Simulation summary

rev-vdW-DF2 gives an ordered monolayer of the silanetriol C6H8O3Si (O-H* + R-Si(OH)3 → O-Si(OH)2R* + H2O, R = phenyl) on hydroxyl-terminated α-Al2O3(0001) (bridging OH, 15.3 nm⁻²) (5.11 molecules per nm², 2 per cell) (remark: the silanes aren't cross-linked) an average number of molecule–surface bonds of 1 per molecule and an average Si–O bond length (molecule–surface) of 1.65 Å.